compound & case & method & remark & ICOHP before modification, averaged over the intact back bonds between O and lifted surface Sr bound to 4 added Br [eV] & mean ICOHP after surface treatment for the intact strontium–oxygen back bonds of a lifted surface Sr attached to 4 added Br [eV] \\
\hline
a rearranged form of hydroxylated tetragonal SrTiO3(001), SrO-ended, with OH that bridge two Sr and lattice OH, after replacing 5.0 OH per nm² by Br & 1.21 nm² cell & r²SCAN+rVV10 & a rebuilt layer, which a real surface needn't reach; from a provisional projection & -0.93 & -0.85 \\